Computed values

compound  system  method  remark  highest-frequency H vibrational mode (harmonic) [cm⁻¹]  Bader charge of H [e]
hydrogen-occupied oxygen vacancy (one H) in amorphous InGaZnO4  charge +1, with H bonded to Ga at 1.70 Å, In at 2.00 Å, and 2.57 Å from the nearest O  r2SCAN meta-GGA  a learned potential made the glass; this method's wavenumbers just missed their lab check  1372  -0.47